SnCaN2 (space group No. 33), (2 1 0) surface plane; r2SCAN; surface energy: 1.40 J/m²
W, (3 1 0) surface plane; r2SCAN; surface energy: 4.08 J/m²; vs experimental value: W (Im-3m): mean surface energy = 2.9 J/m²
Be2Co (space group No. 227), (3 1 1) surface plane; r2SCAN; surface energy: 2.72 J/m²
NiHf4As (space group No. 97), (3 3 2) surface plane, no spin; r2SCAN; surface energy: 1.98 J/m²
Ta2B (space group No. 140), (1 1 2) surface plane; r2SCAN; surface energy: 3.40 J/m²
Lu3BO6 (space group No. 36), (2 2 1) surface plane; r2SCAN; surface energy: 1.16 J/m²
GaZnPS (space group No. 160), (01-18) surface plane; r2SCAN; surface energy: 0.73 J/m²
AlNbTiC (space group No. 186), (0001) surface plane; r2SCAN; surface energy: 2.27 J/m²
LaBa4O5 (space group No. 87), (1 0 1) surface plane; r2SCAN; surface energy: 0.52 J/m²
Hf3AlC2 MAX phase (space group P63/mmc), (20-21) surface; r2SCAN+rVV10; surface energy: 2.47 J/m²
BiYCaSrO6 (space group No. 4), (1 1 -2) surface plane; r2SCAN; surface energy: 1.23 J/m²
ZnCu2SiSe3S (space group No. 8), (0 1 0) surface plane; r2SCAN+rVV10; surface energy: 0.72 J/m²
RbGaI3 (space group P21/c), (010) surface; r2SCAN; surface energy: 0.09 J/m²
Cu2AgSbS4 (space group No. 121), (1 1 0) surface plane; r2SCAN+rVV10; surface energy: 0.50 J/m²
ordered Sn0.5Ge0.5O2 (space group No. 65), (1 1 0) surface plane; r2SCAN+rVV10; surface energy: 1.55 J/m²
CoFe4Ge (space group No. 123), (1 0 3) surface plane; PBEsol; surface energy: 2.36 J/m²
Ga2Ag4Na (space group No. 139), (1 1 0) surface plane; r2SCAN (remark: perhaps lowered by a distortion); surface energy: 0.72 J/m²
Rb2S3 (space group No. 36), (1 1 2) surface plane; r2SCAN+rVV10; surface energy: 0.32 J/m²
Ti4HfN (space group No. 15), (1 1 1) surface plane; PBEsol; surface energy: 2.26 J/m²
Sc3ZrCu2 (space group P4/mmm), (102) surface; r2SCAN; surface energy: 1.55 J/m²
scheelite-type MoBaO4, (1 1 2) surface plane; r2SCAN; surface energy: 0.51 J/m²
ordered Ge0.125Si0.875 (space group No. 215), (3 1 1) surface plane; r2SCAN; surface energy: 1.45 J/m²
Nd2Ta3Si4 (space group P21/c), (110) surface; r2SCAN; surface energy: 1.84 J/m²
Ni2SrF6 (space group No. 162), (10-11) surface plane; r2SCAN; surface energy: 0.60 J/m²
InNaCl3 (space group No. 146), (10-17) surface plane; r2SCAN (remark: perhaps lowered by a distortion); surface energy: 0.14 J/m²
V3LaO9 (space group No. 11), (0 1 0) surface plane; r2SCAN; surface energy: 0.53 J/m²
Tl2Se (space group No. 164), (0001) surface plane; r2SCAN; surface energy: 0.09 J/m²
ordered AlSb0.5P0.5 (space group No. 122), (2 1 1) surface plane; r2SCAN+rVV10; surface energy: 1.01 J/m²
Pd4Te (space group Fdd2), (011) surface; r2SCAN; surface energy: 1.01 J/m²
InSb2Te4 (space group R-3m), (0001) surface; r2SCAN+rVV10; surface energy: 0.17 J/m²
Zn3Au2La (space group No. 191), (11-21) surface plane; r2SCAN; surface energy: 1.07 J/m²
kesterite ZnAg2GeS4, (1 0 1) surface plane; r2SCAN+rVV10; surface energy: 0.56 J/m²